IrCo6Ni5 (Cmmm), Pd substituting for Co (next to 4 Co, 2 Ir and 6 Ni), 1 in 18 by DFT-r2SCAN → substitution energy E$_{sub}$ 0.31 eV
SrGaSi (I4$_1$md), Ba$_\text{Sr}$, 1/10 substitution by DFT-PBEsol → substitution energy E$_{sub}$ 0.21 eV
Ta3Al2C (P4132), P substituting for C, 1 in 4 by MACE-MPA-0 (machine-learned potential) → substitution energy E$_{sub}$ 0.81 eV
Al$_4$NP$_3$ (Cm), Sn$_\text{Al}$ (site 3 of 4), 1/16 substitution by optB88-vdW (remark: doubtful: it includes the strain energy of another functional's geometry) → substitution energy E$_{sub}$ 2.48 eV
Ag2HgSnTe4 (I-42m), In substituting for Hg, 1 in 4 by vdW-DF3-opt2 (remark: doubtful: it includes the strain energy of another functional's geometry) → substitution energy E$_{sub}$ -0.53 eV
Li3TaO4 (P2/c), Zn substituting for Li (site 3 of 3), 1 in 12 by DFT (LDA) (remark: doubtful: it includes the strain energy of another functional's geometry) → substitution energy E$_{sub}$ 4.11 eV
Zr$_2$AgIn (I4/mmm), Ga$_\text{In}$, 1/8 substitution by DFT-PBEsol → substitution energy E$_{sub}$ -0.30 eV
CoPSe (Pca21), S substituting for P, 1 in 8 by DFT-HSE06 (remark: doubtful: it includes the strain energy of another functional's geometry) → substitution energy E$_{sub}$ 1.02 eV
PtAgCu$_2$ (P4/mmm), Pd$_\text{Ag}$, 1/8 substitution by DFT-PBEsol → substitution energy E$_{sub}$ -0.35 eV
kesterite-type Cu$_2$ZnSnSe$_4$, Si$_\text{Cu}$ (site 1 of 2), 1/8 substitution by DFT-PBEsol → substitution energy E$_{sub}$ 1.93 eV
CdHg$_2$SeTe$_2$ (C2), Al$_\text{Cd}$, 1/4 substitution by DFT-r2SCAN → substitution energy E$_{sub}$ 0.78 eV
GeSi$_2$ (Pmna), Co$_\text{Si}$ (next to 4 Si), 1/16 substitution by DFT-r2SCAN → substitution energy E$_{sub}$ 1.79 eV
Mg$_3$HfZr$_{12}$ (P4/mmm), Cu$_\text{Mg}$ (site 1 of 2), 1/6 substitution by DFT-r2SCAN → substitution energy E$_{sub}$ 0.30 eV
Rb$_2$NbCl$_6$ (Fm-3m), Br$_\text{Cl}$, 1/24 substitution by DFT-r2SCAN → substitution energy E$_{sub}$ 0.45 eV
In4AlP3As2 (Cm), Se substituting for As, 1 in 6 by PET-OMat-S (machine-learned potential) → substitution energy E$_{sub}$ -0.43 eV
SnSi7Ge8 (P-4m2), Al substituting for Si (site 3 of 4), 1 in 14 by SevenNet-0 (machine-learned potential) → substitution energy E$_{sub}$ -0.04 eV
In$_3$PAs$_2$ (P2$_1$), Sn$_\text{In}$ (site 2 of 3), 1/12 substitution by DFT (LDA) (remark: doubtful: it includes the strain energy of another functional's geometry) → substitution energy E$_{sub}$ 0.89 eV
Ba$_2$Nb$_5$O$_9$ (P4/mmm), Ca$_\text{Ba}$, 1/4 substitution by PET-OMat-S (machine-learned potential) → substitution energy E$_{sub}$ 0.64 eV
CaRh$_2$Ge$_2$ (I4/mmm), Na$_\text{Ca}$, 1/5 substitution by DFT-PBEsol → substitution energy E$_{sub}$ 1.64 eV
wurtzite-stannite MgCu$_2$SiS$_4$, Hf$_\text{Cu}$, 1/8 substitution by DFT-HSE06 → substitution energy E$_{sub}$ 1.97 eV
PtCu3 (Pm-3m), Cr substituting for Pt, 1 in 8 by SCAN+rVV10 (remark: doubtful: it includes the strain energy of another functional's geometry) → substitution energy E$_{sub}$ 1.29 eV
AgAlTe2 (I-42d), Mo substituting for Ag, 1 in 8 by SevenNet-l3i5+D3(BJ) (machine-learned potential) → substitution energy E$_{sub}$ 2.96 eV
PdNi$_2$Ge$_2$ (P1), In$_\text{Pd}$ (12-fold site), 1/6 substitution by DFT-r2SCAN → substitution energy E$_{sub}$ 1.57 eV
Mo$_2$Ga$_2$C (P6$_3$/mmc), Sn$_\text{Ga}$, 1/16 substitution by DFT-PBEsol → substitution energy E$_{sub}$ 0.21 eV
Ca$_6$Mg$_2$O (Fm-3m), P$_\text{O}$, 1/4 substitution by DFT-r2SCAN → substitution energy E$_{sub}$ 3.32 eV
CuSiO$_3$ (P2$_1$/m), Re$_\text{Cu}$, 1/6 substitution by DFT (LDA) (remark: not the ground state; doubtful: it includes the strain energy of another functional's geometry) → substitution energy E$_{sub}$ 1.26 eV
orthorhombic ZnGeN$_2$, Ag$_\text{Zn}$, 1/8 substitution by DFT-r2SCAN → substitution energy E$_{sub}$ 3.80 eV
Sr$_2$NiCuSb$_2$ (P-6m2), Al$_\text{Ni}$, 1/4 substitution by DFT-r2SCAN → substitution energy E$_{sub}$ -0.07 eV
Nb6RhAu (Pm-3), Hf substituting for Nb, 1 in 24 by r2SCAN+SOC (remark: doubtful: it includes the strain energy of another functional's geometry) → substitution energy E$_{sub}$ -0.31 eV
15R-SiC (R3m), Ge substituting for Si (site 5 of 5), 1 in 35 by DFT-PBEsol (remark: doubtful: the cell isn't fully relaxed) → substitution energy E$_{sub}$ 1.32 eV
ordered PbSe$_{0.5}$Te$_{0.5}$ (R3m), Sb$_\text{Se}$, 1/7 substitution by DFT-r2SCAN → substitution energy E$_{sub}$ 1.85 eV
A15 Nb3Pt (Pm-3n), Mg substituting for Pt, 1 in 8 by DFT-HSE06 → substitution energy E$_{sub}$ 2.52 eV